Relaxed structures from a DFT study of interstitial H near the interface of amorphous Al2O3 on amorphous Si3N4

They can include metastable forms and reference structures, such as a clean host or a free molecule. Learned potentials proposed many of the starting structures, and made any amorphous part.

A periodic cell (Al104HN144O156Si108, charge +1), relaxed in HSE06:
513
Lattice="11 11 0 -11 11 0 0 0 22.616" pbc="T T T"
Si 0.876 17.185 0.141
O 0.115 4.731 0.233
Si 0.87 6.194 0.151
Si -5.177 12.148 0.167
Si 5.85 12.136 0.224
N -4.451 13.688 0.206
N 6.621 13.68 0.217
O 0.116 15.724 0.229
N 4.513 4.865 0.265
N 4.535 15.847 0.268
N -0.258 1.917 0.413
N 0.124 10.229 0.446
N -0.243 12.921 0.417
N 0.125 21.225 0.443
O 0.008 7.521 0.528
O 0.017 18.511 0.506
Si -0.869 8.886 0.711
Al 2.014 9.889 0.746
Si -5.02 15.22 0.745
Si -0.861 19.874 0.715
N 2.294 3.215 0.78
Al -9.002 9.889 0.751
N 2.303 14.215 0.776
Si 6.008 15.199 0.75
Al -2.203 2.365 0.96
Al -2.107 13.38 0.969
O -2.404 11.592 1.099
O 8.625 11.56 1.109
Si -7.841 12.733 1.088
Si 3.188 12.736 1.067
N 2.191 6.031 1.184
N 2.2 17.019 1.174
Si 3.145 4.619 1.279
N -4.201 9.249 1.338
N 1.984 11.606 1.319
Si 3.159 15.608 1.274
Si 3.298 7.315 1.407
N 6.911 9.131 1.385
N -9.032 11.6 1.365
Si 3.302 18.303 1.397
Si 0.293 0.644 1.516
Si 0.326 11.646 1.516
N -2.214 6.036 1.655
N -2.238 17.038 1.669
N 6.089 11.58 1.806
N -4.879 11.703 1.902
N -8.525 8.664 2.018
N 2.477 8.678 2.022
Si -3.445 10.681 1.994
Si 7.514 10.698 1.986
N -1.559 9.023 2.245
N -4.561 4.67 2.329
H -4.632 12.627 2.264
N -4.578 15.648 2.333
N -1.486 19.974 2.27
N -6.305 7.006 2.38
N 4.687 7 2.382
Si -5.144 8.354 2.495
Si 5.846 8.351 2.516
N 4.05 12.873 2.544
Si -2.314 7.474 2.623
N -6.951 12.881 2.553
Si -2.37 18.496 2.622
N -2.164 3.166 2.679
Si -2.847 4.743 2.657
N -2.18 14.154 2.684
Si -2.862 15.74 2.664
N 3.68 4.489 2.967
Si 4.905 11.401 3.04
N 3.685 15.483 2.963
N -6.182 9.581 3.105
N 4.821 9.593 3.108
N -0.07 11.318 3.144
N -0.059 0.301 3.152
Si 5.1 5.468 3.168
Si -6.256 11.356 3.151
Si 5.103 16.456 3.155
N -3.894 7.499 3.304
N 7.068 7.481 3.341
Si -7.82 9.241 3.459
Si 3.181 9.296 3.458
Si -1.296 10.14 3.599
Si 9.705 10.118 3.593
N -2.903 10.8 3.644
N 8.103 10.78 3.635
Si 3.374 13.935 3.713
Si -7.628 13.955 3.722
N -8.077 10.95 3.897
N 2.846 10.956 3.898
N 1.696 2.502 3.973
N -1.476 7.226 4.036
Si -9.641 11.831 4.04
N 1.685 13.515 3.968
N 0.363 4.923 4.125
Si 1.338 11.846 4.064
N 0.345 15.935 4.128
N -1.58 18.201 4.071
Si -2.135 3.112 4.434
N -2.572 4.992 4.433
Si -2.138 14.113 4.447
N -2.583 15.957 4.447
N 5.619 11.72 4.544
N -5.392 11.727 4.558
Si -0.843 5.822 4.691
Si -3.77 6.45 4.686
Si -0.868 16.823 4.699
Si -3.755 17.446 4.707
N -5.304 5.66 4.774
N -5.299 16.646 4.785
Si 0.711 3.567 4.977
Si -3.784 11.447 4.99
Si 7.225 11.444 4.97
Si 0.707 14.579 4.975
N -8.239 8.786 5.107
N 2.755 8.802 5.113
N -0.955 9.51 5.161
N -0.953 20.491 5.159
N -3.323 13.198 5.292
N 7.686 13.201 5.285
N -6.97 13.803 5.348
N 4.027 13.794 5.341
N -0.764 2.799 5.492
N -0.764 13.797 5.496
Si -1.657 7.98 5.587
Si -8.244 10.477 5.609
Si 2.725 10.497 5.594
Si -1.686 18.981 5.618
N -9.803 11.204 5.651
N 1.171 11.247 5.686
Si -6.099 12.415 5.917
Si 4.898 12.394 5.893
N -3.363 7.494 5.964
N -3.384 18.477 6.008
N -0.746 6.682 6.213
N -0.751 17.684 6.216
N -3.789 10.314 6.342
N 7.219 10.316 6.336
Si -0.106 21.41 6.343
Si 5.203 5.537 6.415
Si -0.115 10.424 6.361
Si 5.203 16.529 6.408
N 1.499 3.726 6.511
Si 2.952 7.836 6.48
N 1.498 14.731 6.51
Si 2.949 18.818 6.478
N -7.167 11.289 6.625
N 3.821 11.285 6.616
Si 3.169 3.451 6.696
N -6.37 7.238 6.708
N 4.63 7.244 6.717
Si 3.168 14.441 6.689
Si -3.813 13.918 6.815
Si 7.185 13.908 6.804
N 3.79 4.963 7.05
N -1.257 11.511 7.047
N 9.762 11.507 7.031
N 3.789 15.957 7.043
Si -3.81 8.671 7.077
Si 7.177 8.679 7.089
Si -0.958 2.172 7.166
N 1.846 6.735 7.235
N -4.938 12.649 7.188
N 6.054 12.645 7.175
Si -0.957 13.174 7.173
N 6.288 15.387 7.247
N 1.845 17.726 7.231
N -4.716 15.389 7.259
Si -2.629 10.696 7.545
Si 8.384 10.697 7.532
Si 0.168 6.504 7.576
N 8.801 8.994 7.648
N 0.452 9.425 7.622
Si 0.166 17.5 7.576
N 0.457 20.42 7.614
N -2.205 8.997 7.659
N -2.372 2.88 7.816
N -7.809 8.986 7.815
N 3.192 8.986 7.833
N -2.37 13.89 7.822
Si 0.881 3.925 8.137
N -7.498 13.529 8.121
N 3.497 13.526 8.12
Si 0.882 14.924 8.137
Si 2.938 5.842 8.244
Si -6.439 8.002 8.229
Si 4.559 8.004 8.239
Si -7.466 11.838 8.225
Si 3.534 11.833 8.216
Si 2.94 16.834 8.241
N 0.259 2.379 8.469
N -0.303 5.07 8.471
N -4.811 8.428 8.548
N 0.26 13.379 8.472
N -0.303 16.069 8.475
N 6.183 8.439 8.561
Si -0.833 8.86 8.618
Si -9.168 9.65 8.625
Si 1.831 9.652 8.632
Si -0.83 19.859 8.612
N -8.949 11.32 8.811
N 2.053 11.32 8.818
Si -4.729 12.121 8.828
Si 6.272 12.115 8.812
N -0.325 7.364 8.973
N -3.383 11.047 9.047
N 7.627 11.048 9.035
Si -4.959 15.074 9.032
Si 6.041 15.069 9.023
N -0.32 18.364 8.973
N 2.153 4.598 9.069
N 2.154 15.597 9.07
N 3.826 6.888 9.388
N -6.224 11.489 9.376
N 4.779 11.482 9.368
N 3.825 17.889 9.377
Si -2.706 3.25 9.475
Si -2.704 14.257 9.481
Si 3.267 3.43 9.592
N -3.494 4.817 9.576
N -4.292 13.561 9.57
N 6.706 13.555 9.559
Si 3.268 14.426 9.59
N -3.493 15.822 9.583
Si 1.189 1.534 9.677
Si 1.191 12.534 9.679
Si -0.412 6.028 9.954
N -1.081 9.794 9.969
N -6.33 15.314 10.002
N 4.671 15.313 9.994
Si -0.41 17.03 9.956
N -1.079 20.796 9.961
Si -4.803 8.442 10.287
Si 6.194 8.447 10.296
N 1.609 9.149 10.264
N 1.612 20.149 10.257
Si -2.612 10.332 10.435
Si 8.391 10.334 10.428
N 2.344 2.446 10.624
N 2.345 13.447 10.628
Al -7.925 8.121 10.692
Al 3.074 8.123 10.699
N -1.649 3.076 10.815
O -4.698 6.753 10.837
O 6.303 6.757 10.845
N -6.295 9.107 10.831
N 4.704 9.111 10.847
N -1.648 14.078 10.82
Si -3.333 5.742 10.899
O -1.78 6.175 10.926
Si -6.413 10.851 10.943
Si 4.59 10.856 10.94
Si -3.331 16.749 10.905
O -1.778 17.181 10.928
Si 0.305 21.047 10.949
N 0.278 0.836 10.972
Al 4.573 5.813 11.04
Si 0.303 10.049 10.954
N 0.277 11.837 10.973
Al 4.574 16.809 11.035
O 0.721 5.915 11.069
O 0.723 16.916 11.07
N -3.523 9.053 11.198
N 7.48 9.057 11.198
Si -1.155 1.605 11.561
Si -1.156 12.605 11.564
N -2.343 11.437 11.67
N 8.659 11.437 11.666
O 3.44 6.906 11.944
O -7.738 11.109 11.928
O 3.265 11.111 11.93
O 3.441 17.905 11.937
N -5.318 11.431 12.124
N 5.683 11.438 12.121
Al -8.348 12.761 12.309
Al 2.655 12.763 12.312
Al -1.767 4.015 12.412
O -3.335 4.982 12.437
O -0.012 9.586 12.424
Al -1.767 15.015 12.417
O -3.332 15.986 12.442
O -0.013 20.58 12.417
O 4.965 5.175 12.806
Al 0.941 5.803 12.769
O 4.963 16.177 12.803
Al 0.944 16.802 12.77
Al -3.642 11.31 12.89
Al 7.359 11.311 12.886
Al -3.698 8.468 12.977
Al 7.302 8.471 12.977
O -7.011 13.768 13.085
O 3.992 13.77 13.088
O -1.18 2.333 13.177
O -1.182 13.332 13.18
O -0.434 4.713 13.26
O -0.432 15.712 13.261
O 1.987 4.446 13.353
Al -6.255 10.239 13.393
Al 4.739 10.242 13.385
Al -5.654 12.754 13.431
Al 5.349 12.755 13.432
O 1.99 15.445 13.354
O -4.834 7.244 13.473
O 6.165 7.247 13.477
Al -6.696 7.253 13.469
Al 4.303 7.258 13.476
O 1.43 1.709 13.709
O 1.134 7.191 13.717
Al -1.066 9.728 13.713
O 1.43 12.708 13.71
O 1.139 18.19 13.717
Al -1.065 20.727 13.708
Al -4.507 5.496 13.816
O -2.125 8.274 13.809
Al -4.507 16.498 13.82
O -2.124 19.273 13.806
Al 0.626 3.366 13.915
Al 3.681 4.408 13.937
O -7.066 8.86 13.908
O 3.932 8.864 13.915
O -4.382 9.853 13.898
O 6.619 9.857 13.894
O -3.92 12.78 13.922
O 7.084 12.781 13.921
Al 0.629 14.366 13.915
Al 3.683 15.407 13.94
O 8.745 10.912 14.249
O -2.258 10.912 14.252
O -6.516 11.585 14.485
O 4.483 11.585 14.482
O 3.815 6.171 14.781
Al -2.201 12.716 14.835
Al 8.8 12.716 14.836
O 3.816 17.17 14.778
O 0.273 9.864 14.89
O 0.276 20.863 14.883
Al 0.88 8.2 15.023
Al -10.005 11.535 15.045
Al 0.993 11.537 15.048
Al 0.88 19.198 15.022
O -3.139 5.975 15.086
O -3.138 16.975 15.089
O -5.041 15.287 15.158
O 5.956 15.287 15.153
Al -2.185 7.426 15.404
Al -2.185 18.428 15.402
O -2.254 3.427 15.491
O -2.255 14.424 15.491
Al -3.535 10.266 15.558
Al 7.468 10.267 15.556
O -0.498 1.259 15.708
O 0.551 3.576 15.692
O 3.389 3.685 15.66
O -0.503 12.259 15.712
O 0.552 14.57 15.69
O 3.389 14.686 15.664
O -0.476 7.396 15.963
O -0.476 18.394 15.961
O -8.669 11.13 16.107
O 2.329 11.13 16.109
Al -3.537 4.575 16.182
Al 3.101 6.766 16.241
O 2.192 8.28 16.202
Al -6.748 11.264 16.202
Al 4.254 11.261 16.198
Al -3.532 15.576 16.186
Al 3.099 17.765 16.238
O 2.195 19.282 16.198
O -2.898 8.775 16.34
O 8.103 8.775 16.335
O -2.841 11.867 16.426
O 8.163 11.87 16.425
O -4.973 10.687 16.457
O 6.029 10.688 16.452
Al -6.049 14.468 16.501
Al 4.951 14.466 16.504
Al -0.937 3.58 16.648
O 1.755 5.684 16.608
Al -0.935 14.571 16.648
O 1.751 16.686 16.599
Al 1.975 3.931 16.691
Al 1.973 14.934 16.689
O -6.117 12.765 16.886
O 4.883 12.764 16.884
Al 0.168 6.292 17.186
Al 0.161 17.287 17.184
O -1.22 5.193 17.349
Al -8.679 9.721 17.264
Al 2.321 9.721 17.266
Al -4.385 12.308 17.29
Al 6.617 12.307 17.289
O -1.222 16.182 17.346
Al -1.099 11.809 17.356
Al 9.91 11.811 17.355
O -4.181 14.192 17.36
O 6.816 14.195 17.355
O -4.203 5.676 17.566
O -7.03 10.121 17.596
O 3.973 10.114 17.589
O -4.205 16.672 17.571
O 4.151 17.822 17.647
O 4.15 6.823 17.651
O -1.406 2.491 17.963
O -1.417 13.487 17.966
O -1.469 10.204 18.086
O 9.551 10.195 18.06
O -6.452 15.158 18.093
O 4.549 15.159 18.097
Al -5.156 6.972 18.228
Al 5.844 6.971 18.231
Al -2.811 8.959 18.226
Al 8.199 8.956 18.224
O 1.51 3.412 18.313
O -4.644 8.61 18.314
O 6.358 8.606 18.303
O 1.492 14.421 18.311
O 0.476 0.804 18.369
O 0.468 11.806 18.362
O 1.318 9.27 18.598
Al -5.589 10.108 18.626
Al 5.417 10.104 18.618
O 1.328 20.267 18.599
Al -4.696 15.325 18.744
Al 6.308 15.329 18.744
O 0.79 6.443 18.813
O -2.05 7.454 18.836
O -4.292 11.388 18.844
O 6.708 11.386 18.838
O 0.797 17.433 18.806
O -2.039 18.44 18.825
Al 3.651 6.23 19.291
Al -0.034 10.291 19.286
Al 3.655 17.215 19.284
Al -0.039 21.281 19.278
Al 1.472 1.913 19.423
Al -1.814 5.767 19.366
Al 1.472 12.911 19.413
Al -1.82 16.766 19.376
Al -1.794 3.151 19.52
Al -1.802 14.154 19.519
O -3.086 4.467 19.601
Al -6.996 14.378 19.645
O -3.094 15.466 19.611
O -7.738 12.794 19.718
O 3.26 12.794 19.695
Al 4.015 14.371 19.653
O -0.659 4.466 19.768
O -5.636 6.155 19.832
O 5.358 6.165 19.839
O -0.666 15.463 19.776
Al 1.091 4.812 19.926
Al 1.258 7.826 19.858
Al 1.093 15.803 19.912
Al 1.262 18.816 19.852
O 2.934 4.802 19.973
O 3.07 7.728 19.988
O 2.938 15.79 19.973
O 3.075 18.715 19.983
O -3.027 9.45 20.131
O 7.997 9.442 20.088
O -6.485 10.163 20.163
O 4.52 10.168 20.152
O -5.311 14.426 20.191
O 5.699 14.426 20.192
Al -3.094 11.3 20.29
Al 7.897 11.286 20.295
O -0.15 8.788 20.412
O -2.887 13.091 20.377
O 8.116 13.082 20.36
O -0.145 19.777 20.402
O -1.216 11.261 20.468
O 9.786 11.252 20.455
Al -1.796 8.174 20.608
Al -1.794 19.176 20.602
O -9.598 11.53 20.712
O 1.401 11.523 20.694
O 1.04 3.144 20.919
O 1.041 14.136 20.913
Al -7.694 11.331 20.956
Al 3.334 11.351 20.954
O -1.907 6.443 21.082
O -1.921 17.443 21.088
O 1.126 6.32 21.162
Al -6.91 8.695 21.164
Al 4.097 8.71 21.164
Al -3.791 14.413 21.224
Al 7.224 14.403 21.216
O 1.132 17.304 21.151
O -5.096 8.09 21.464
O 5.906 8.102 21.473
Al -0.07 0.507 21.701
Al -0.054 11.509 21.701
Al -5.672 6.331 21.836
Al 5.316 6.351 21.841
O -4.265 11.087 21.795
O 6.76 11.064 21.795
O -8.143 9.752 21.881
O 2.873 9.773 21.878
Al -3.944 9.251 22.127
O -4.156 5.266 22.208
Al 7.063 9.242 22.176
O -4.171 16.265 22.206
O -2.206 3.73 22.277
O -2.145 8.757 22.298
O -2.232 14.731 22.312
O -2.128 19.77 22.285
N -6.826 12.14 22.436
N 4.203 12.202 22.399
Al -2.279 5.481 22.517
O -7.088 7.443 22.48
O 3.904 7.458 22.483
Al -2.296 16.492 22.531
Si 0.792 3.248 22.571
Si 0.812 14.25 22.565
